Calculated properties

compound, symmetry, system, theory, result
tetragonal Nb2Si3C5, I-4m2, (001) plane strained biaxially by -3.6%, r2SCAN, D(E) averaged from about 0.2 eV below to about 0.2 eV above EF 0.267 states/eV per atom; strain energy 36.55 meV/atom; mean in-plane normal stress in the tension-positive convention -14.14 GPa
orthorhombic magnesium germanide, Pnma, (001) plane strained biaxially by -0.8%, LDA, V/N 19.3 Å^3/atom